DFT results

[r2SCAN+rVV10] rhombohedral Ga4HgAs4Se (R3m, rhombohedral): ΔHf = -0.40 eV per atom
[r2SCAN+rVV10] CdSeS (25.7% S) (F-43m, cubic), disordered solid solution: ΔHf = -0.74 eV per atom
[r2SCAN+rVV10] monoclinic SnTeSe (C2/m, monoclinic): ΔHf = -0.28 eV per atom
[r2SCAN+rVV10] InAlS3 (P21/m): ΔHf = -0.92 eV per atom